Task: estimate the PBEsol+DMFT result for Co substituting for Ni (Co_Ni) (next to 6 Fe and 6 Ni) in Fe2Ni7 (#162) (substitution level 1/21).
Answer: maximum PM-phase persistent d-shell moment 2.232 Bohr magnetons and maximum equal-time d-shell moment 2.582 Bohr magnetons

Task: estimate the PBEsol+DMFT result for Nb substituting for Mo (site 2 of 2) in alpha-NiMoO4 (C2/m) (25% Nb).
Answer: maximum PM-phase persistent d-shell moment 1.818 Bohr magnetons and maximum equal-time d-shell moment 1.880 Bohr magnetons

Q: What does PBEsol+DMFT give for Fe5Ir (#65)?
A: The maximum PM-phase persistent d-shell moment is 2.062 Bohr magnetons and the maximum equal-time d-shell moment is 2.490 Bohr magnetons.

Q: What does PBEsol+DMFT give for a neutral Fe-on-Ge antisite (Fe_Ge) in ordered Fe3Ge0.5Si0.5 (#123) (32-atom supercell)?
A: The maximum PM-phase persistent d-shell moment is 1.379 Bohr magnetons and the maximum equal-time d-shell moment is 2.120 Bohr magnetons.

Task: estimate the PBEsol+DMFT result for Ni substituting for Fe (Ni_Fe) in langasite-type Sr3Fe3Si2SbO14 (substitution level 1/6) (remark: not the ground state).
Answer: maximum PM-phase persistent d-shell moment 4.695 Bohr magnetons and maximum equal-time d-shell moment 4.723 Bohr magnetons

Task: estimate the PBEsol+DMFT result for Hf2TiGa2 (#127).
Answer: maximum PM-phase persistent d-shell moment 0.628 Bohr magnetons and maximum equal-time d-shell moment 1.699 Bohr magnetons

Q: What does PBEsol+DMFT give for Cu2C3S3 (#2)?
A: The maximum PM-phase persistent d-shell moment is 0.031 Bohr magnetons and the maximum equal-time d-shell moment is 0.463 Bohr magnetons.

Q: What does PBEsol+DMFT give for a neutral Hf vacancy (18-fold site) in Hf2Co12Si7 (P-6) (42-atom cell)?
A: The maximum PM-phase persistent d-shell moment is 0.295 Bohr magnetons and the maximum equal-time d-shell moment is 1.478 Bohr magnetons.

Task: estimate the PBEsol+DMFT result for CrZrCN (R3m) (remark: not the ground state).
Answer: maximum PM-phase persistent d-shell moment 2.600 Bohr magnetons and maximum equal-time d-shell moment 2.956 Bohr magnetons

Task: estimate the PBEsol+DMFT result for FeRhPd (#129).
Answer: maximum PM-phase persistent d-shell moment 2.577 Bohr magnetons and maximum equal-time d-shell moment 2.825 Bohr magnetons

Q: What does PBEsol+DMFT give for neutral O in an interstitial position (O_i) in L12 CrPd3 (#221) (32-atom supercell)?
A: The maximum PM-phase persistent d-shell moment is 4.386 Bohr magnetons and the maximum equal-time d-shell moment is 4.468 Bohr magnetons.

Task: estimate the PBEsol+DMFT result for the (100) surface of MoAl4 (I4/m) (6.5 Å film).
Answer: maximum PM-phase persistent d-shell moment 0.231 Bohr magnetons, maximum equal-time d-shell moment 1.774 Bohr magnetons and m*/m_band 1.135